Computed values

formula; space group; theory; largest spin moment on one atom [μB]
Hf2MoO6; C2/m; GGA-PBEsol; 1.649